Crystal	System	Theory	Remark	Nuclear quadrupole coupling constant C_Q of ¹⁷O [MHz]
amorphous InGaZnO4 with a low mass density of 5.24 g cm⁻³	O atom (bonded to 2 In and 1 Zn at 1.97 to 2.07 Å), pristine structure from quench run 7	LAK on r2SCAN geometries	such values missed their lab check; a learned potential made the glass	-4.47